DFT results

Q: What does r2SCAN give for the (1 1 1) double perovskite Ca2ScSbO6 surface?
A: The surface energy per unit area is 1.48 J m-2.

Task: estimate the PBEsol result for the (211) surface of Nb2V10Au3Hg in Pmmm.
Answer: surface energy per unit area 2.42 J m-2